DFT results

compound  space group  system  functional  calculated E_gap [eV]
(110)-oriented NiAuSb surface  F-43m, #216  4.2 Å thin film  GGA-PBEsol  0.00
(100)-oriented PdLaGe2Si surface  I4mm, #107  8.9 Å thin film  HSE06  0.00